Simulation summary

Q: What does r2SCAN give for a Ca0.9Sc0.1O1.05 gate dielectric on 4H-SiC (remark: a learned potential made the glass)?
A: The gate dielectric density is 3.019 g/cm^3 and the insulator's high-frequency relative permittivity ε_∞ is 3.414.

Q: What does r2SCAN give for hexagonal LiIr (P-6m2)?
A: The Ir quadrupolar coupling magnitude is 463 MHz and the Ir NQR frequency ν_NQR (highest line) is 231 MHz.

Q: What does HSE06 + SOC give for Sc2O2Se (P63/mmc)?
A: The Seebeck coefficient S (undoped, DOS scattering, 900 K) is 326 μV K⁻¹.

Q: What does r2SCAN give for La2NiMnO6 (Fm-3m)?
A: The Curie point temperature is 315 K, the magnetic transition temperature (MFA) is 526 K, the spin-wave stiffness constant D is 113 meV Å² and the micromagnetic exchange constant is 2.0 pJ/m.
In experiments on La2NiMnO6 (B-site ordered perovskite), the Curie temperature is 280 K.

Q: What does HSE06 give for magnesium on the silicon site (Mg_Si) in zinc-blende Ge0.5Si0.5 (remark: further charges may be stable)?
A: The zero-phonon transition energy for hole capture by the q = -2 defect is 0.70 eV, the lattice reorganization energy λ (h⁺ capture, initial q = -2) is 0.15 eV, the mean phonon energy ħω for hole capture at q = -2 is 35 meV, the PL peak position for radiative hole capture by the -2 charge state is 0.55 eV and the PL FWHM (300 K, hole capture, initial charge -2) is 0.22 eV.

Task: estimate the r2SCAN + SOC result for electrons in trigonal Sr5Bi2Te2S6 (P-3m1) (remark: The undoped crystal's own electrons and holes change the coefficient by 10 μV/K or more up to 10¹⁸ per cm³ at 600 K and up to 10¹⁸ at 900 K, and the second set's often at heavier doping and lower temperature too. Those values hang on the gap, and on giving electrons and holes the same relaxation time. r2SCAN usually makes a gap too narrow. HSE06 gives these bands a gap of 0.61 eV).
Answer: peak relaxation-time-normalized power factor at room temperature 1.9 ×10¹⁰ W/(m K² s), peak relaxation-time-normalized power factor at 600 K 3.3 ×10¹⁰ W/(m K² s) and peak relaxation-time-normalized power factor at 900 K 5.4 ×10¹⁰ W/(m K² s)

Q: What does r2SCAN + SOC give for monoclinic Fe4Ni5Pt (C2/m)?
A: The m_L(Pt) with the spin axis along [−0.04 0 1] is 0.082 μ_B and the orbital magnetic moment of platinum with spins along the b axis is 0.086 μ_B.

Task: estimate the r2SCAN + SOC result for electrons in orthorhombic Ba2Si (Pnma) (remark: The undoped crystal's own electrons and holes change the coefficient by 10 μV/K or more up to 10¹⁸ per cm³ at 300 K, up to 10¹⁹ at 600 K and up to 10²⁰ at 900 K, and the second set's often at heavier doping and lower temperature too. Those values hang on the gap, and on giving electrons and holes the same relaxation time. r2SCAN usually makes a gap too narrow. HSE06 gives these bands a gap of 0.32 eV).
Answer: peak relaxation-time-normalized power factor at 600 K 9.7 ×10¹⁰ W/(m K² s) and peak relaxation-time-normalized power factor at 900 K 20 ×10¹⁰ W/(m K² s)